{"compound": "amorphous InGaZnO4 (cooled at 270 K/ps)", "system": "O atom (bonded to 1 In, 1 Ga and 1 Zn; to 1 In, 2 Ga and 1 Zn without the defect; 3.14 Å from the defect) at an O vacancy (charge +2; the missing O was bonded to 1 In and 2 Zn; nearest metals Zn at 1.9 Å, Zn at 2.3 Å, In at 2.4 Å, Zn at 3.3 Å and In at 3.3 Å)", "method": "LAK on r²SCAN geometries", "remark": "such values missed their lab check; a learned potential made the glass", "NQCC C_Q for ¹⁷O [MHz]": 2.87}
{"compound": "amorphous indium gallium zinc oxide with an atomic ratio of In:Ga:Zn = 3:1:2", "system": "O atom (bonded to 2 In and 2 Zn; 3.01 Å from the defect) at interstitial H (charge -1; as H on metal; nearest metals Zn at 1.7 Å, In at 1.9 Å, Ga at 2.4 Å, Zn at 3.2 Å and In at 3.3 Å)", "method": "r2SCAN", "remark": "such values missed their lab check; a learned potential made the glass; usually not the lowest form at this charge", "NQCC C_Q for ¹⁷O [MHz]": -2.53, "electric-field-gradient (EFG) asymmetry η": 0.44}
{"compound": "amorphous indium gallium zinc oxide with an atomic ratio of In:Ga:Zn = 2:3:1", "system": "O atom (bonded to 4 In; 2.93 Å from the defect) at an O vacancy (charge +2; the missing O was bonded to 2 In, 1 Ga and 1 Zn; nearest metals Ga at 1.7 Å, Zn at 2.1 Å, In at 2.4 Å, In at 2.5 Å and In at 3.5 Å)", "method": "r2SCAN", "remark": "such values missed their lab check; a learned potential made the glass; includes a lasting rearrangement of the glass", "NQCC C_Q for ¹⁷O [MHz]": 2.60, "electric-field-gradient (EFG) asymmetry η": 0.83}
{"compound": "amorphous Ga-Zn mixed oxide with a molar Ga-to-Zn ratio of 1:1", "system": "O atom (bonded to 4 Zn; 3.46 Å from the defect) at an O vacancy (charge 0; the missing O was bonded to 1 Ga and 3 Zn; nearest metals Zn at 1.5 Å, Ga at 1.7 Å, Zn at 1.8 Å, Zn at 2.5 Å and Ga at 3.3 Å)", "method": "HSE06 on r²SCAN geometries", "remark": "such values missed their lab check; a learned potential made the glass", "NQCC C_Q for ¹⁷O [MHz]": 1.67}
{"compound": "amorphous form of In2O3", "system": "O atom (bonded to 4 In; 3.63 Å from the defect) at an O vacancy holding two H (charge +2; as one H on metal and a hydroxyl; the missing O was bonded to 4 In; nearest metals In at 2.1 Å, In at 2.5 Å, In at 2.8 Å, In at 2.9 Å and In at 3.5 Å)", "method": "r2SCAN", "remark": "such values missed their lab check; a learned potential made the glass", "NQCC C_Q for ¹⁷O [MHz]": -1.78, "electric-field-gradient (EFG) asymmetry η": 0.41}
{"compound": "amorphous In-Ga-Zn oxide (In:Ga:Zn = 5:1:3)", "system": "O atom (bonded to 2 In and 2 Zn; 3.87 Å from the defect) at interstitial H (charge -1; as H on metal; nearest metals In at 1.9 Å, In at 1.9 Å, In at 2.5 Å, In at 2.8 Å and Zn at 3.3 Å)", "method": "LAK on r²SCAN geometries", "remark": "such values missed their lab check; a learned potential made the glass; usually not the lowest form at this charge", "NQCC C_Q for ¹⁷O [MHz]": 1.94}
{"compound": "amorphous In-Ga oxide (In:Ga = 1:5)", "system": "O atom (bonded to 1 In and 2 Ga at 1.87 to 2.12 Å), defect-free, quenched sample 1", "method": "HSE06 on r²SCAN geometries", "remark": "such values missed their lab check; a learned potential made the glass", "NQCC C_Q for ¹⁷O [MHz]": 6.09}
{"compound": "amorphous indium gallium zinc oxide with an atomic ratio of In:Ga:Zn = 1:3:2", "system": "O atom (bonded to 2 In and 2 Ga; 3.72 Å from the defect) at an O vacancy holding one H (charge +1; as H on metal; the missing O was bonded to 1 In, 1 Ga and 1 Zn; nearest metals Zn at 1.7 Å, Ga at 2.0 Å, In at 2.6 Å, Ga at 3.1 Å and Ga at 3.2 Å)", "method": "LAK on r²SCAN geometries", "remark": "such values missed their lab check; a learned potential made the glass", "NQCC C_Q for ¹⁷O [MHz]": 3.63}